With r2SCAN, we obtain for AgSnBi [F-43m] an a-axis lattice constant of 6.912 angstrom, a crystallographic density D_x of 8.761 g/cc and a mean nearest-neighbour (NN) spacing of 2.993 angstrom.
With rev-vdW-DF2, we obtain for C8H6N2O2Se4 [No. 2] (+1.6% biaxial strain in the (100) plane, other dimensions held) (remark: doubtful) an electron effective mass m* of 0.72 m0.